First-principles data

PBE+D3(BJ) predicts that the body-centered cubic Li (110) surface (t_film = 7.3 Å) has a surface energy σ of 0.70 J/m².
DFT (r2SCAN) predicts that the cubic TiCoBi (110) surface [F4̄3m] (t_film = 4.2 Å) has a surface energy σ of 1.36 J/m².
DFT (PBE) gives the (11-20) surface of CdZnS2 [R3m] (5.9 Å film) (remark: doubtful: it includes the strain energy of another functional's geometry) a surface energy σ of 0.36 J/m².
MACE-MPA-0 (machine-learned potential) predicts that the (010) surface of HfZrO4 [Pc] (15.7 Å film) has a surface energy σ of 0.98 J/m².
DFT (PBE) gives the monoclinic TaNbCN (010) surface [Cm] (t_film = 7.5 Å) a surface energy σ of 2.76 J/m².
DFT (PBE) gives the tetragonal HfSiO₄ (110) surface [I4₁/amd] (t_film = 9.3 Å) (remark: doubtful: it includes the strain energy of another functional's geometry) a surface energy σ of 1.18 J/m².
MACE-MPA-0 (machine-learned potential) gives the (110) surface of fluorite-type Al2Cu [Fm-3m] (10.2 Å film) a surface energy σ of 1.14 J/m².
PET-OMat-S (machine-learned potential) predicts that the L21 Co₂FeSi (110) surface (t_film = 7.9 Å) has a surface energy σ of 1.89 J/m².
EAM (force field) gives the (110) surface of CoAg2Cu [P4mm] (7.7 Å film) a surface energy σ of 1.23 J/m².
PW91 gives the rhombohedral BaCaF₄ (112̄0) surface [R3̄m] (t_film = 6.3 Å) (remark: doubtful: it includes the strain energy of another functional's geometry) a surface energy σ of 0.54 J/m².
PET-OMat-S (machine-learned potential) predicts that the (110) surface of WMo6 [C2/m] (13.0 Å film) has a surface energy σ of 2.99 J/m².
LDA (VWN) predicts that the hcp Pb (0001) surface [P6₃/mmc] (t_film = 8.8 Å) (remark: doubtful: it includes the strain energy of another functional's geometry) has a surface energy σ of 0.54 J/m². As measured, Pb (Fm-3m) has a mean surface energy of 0.56 J/m² (generally measured just below the melting point).